{"compound": "trigonal Ge2Bi2S5", "space_group": "No. 156", "system": "P3m1 atomic arrangement with 21% mixed pairs", "method": "r²SCAN+rVV10", "energy relative to the P-3m1 order with 29% unlike pairs [meV/atom]": 55.23}
{"compound": "trigonal Bi2Pb2S5", "space_group": "No. 156", "system": "P3m1 atomic arrangement with 36% mixed pairs", "method": "PBE0", "remark": "doubtful: it includes the strain energy of another functional's geometry", "energy relative to the P-3m1 order with 29% unlike pairs [meV/atom]": 25.52}
{"compound": "trigonal Sn2As2Se5", "space_group": "No. 164", "system": "P-3m1 atomic arrangement with 0% mixed pairs", "method": "PET-MAD-S 1.6 (machine-learned potential)", "remark": "doubtful: it includes the strain energy of another functional's geometry", "energy relative to the P-3m1 order with 29% unlike pairs [meV/atom]": 35.28}